Simulation summary

brookite (TiO2)_8 cell with 1 O missing and 2 Ga occupying Ti positions, stress-free P1 structure, lowest-energy arrangement identified by HSE06 on r2SCAN+rVV10 geometries (remark: not checked against measurements; the brookite cell's phonons weren't tested) => calculated band gap 4.2 eV
wurtzite AlN with 4.17% B on the cation sublattice, (0001) thin film, in-plane biaxial strain +1%, one Al46B2N48 quasirandom supercell, homogeneous ferroelectric switching along the path through the planar h-BN-like configuration by HSE06 on r2SCAN+rVV10 geometries => calculated band gap (at the transition state) 4.7 eV